Calculated properties

According to rev-vdW-DF2, Ge₂SnCl₇F in Cm has a theoretical band gap of 1.77 eV.

At the r2SCAN+SOC level, a B-for-C substitution (next to 3 Si and 1 Ti) in Ti₂NbSiC₄ in P3m1 (1 in 16) shows a density of states within about 0.4 eV of the Fermi level of 0.308 states/eV per atom.

According to r²SCAN, the (110) face of GaFeV in I4mm (18.1 Å film) has a mean distance to the nearest neighbour of 2.390 Å, a distance between the film's outermost nuclei of 16.68 Å and a shortest distance between two atoms of 2.264 Å.

At the HSE level, Ag₂CaBaS₂F₂ in P4mm shows a lattice constant a of 4.098 Å, a lattice constant c of 9.161 Å, a density of 5.344 g/cm³, a mean distance to the nearest neighbour of 2.549 Å and a mean distance from S to its 4 nearest neighbours of 2.678 Å.

According to DFT-LDA, the (110) face of CrNb₃ in Fm3̄m (6.7 Å film) (remark: doubtful: it includes the strain energy of another functional's geometry) has a surface energy of 2.66 J/m2.

According to GGA-PBEsol, W substituting for Ta in TaNb2Ru5 in Pbam (1 in 4) has a substitution energy of 0.85 eV.

At the GGA-PBEsol level, a neutral vacant Ge site (4-fold site) in LaLiGe₂ in Pnma (32-atom cell) shows a density of states within about 0.4 eV of the Fermi level of 0.331 states/eV per atom.

According to HSE, a (101)-cut slab of Au₄Rh (about 10 Å thick ({531} on the underlying cubic axes), with Cu for the outermost Au) (remark: doubtful) has a density of states within about 0.2 eV of the Fermi level of 0.352 states/eV per atom.

At the GGA-PBEsol level, Pd₅Pt₂ in C2/m shows an elastic Debye temperature of 277.8 K.

According to r2SCAN+D3(BJ), an I-for-S substitution (site 2 of 2) in silicon disulfide (SiS₂) in P2₁/c (1 in 24) has a theoretical widest gap near the Fermi level of 1.804 eV and a theoretical gap between filled and empty levels of 1.086 eV.

According to r²SCAN, the (100) surface of TiRuSi in Pnma (12.1 Å film) has a work function of 4.62 eV.

At the GGA-PBEsol level, the (110) surface of Zr2ZnIn in P4/mmm (6.4 Å film) shows a theoretical band gap of 0.00 eV.